{"formula": "cotunnite-type SrH2", "sg": "Pnma", "case": "K substituting for Sr, 1 in 8", "xc": "r2SCAN+D4", "remark": "doubtful", "total spin moment per cell [μB]": 0.247, "largest atomic spin magnetic moment [μB]": 0.013}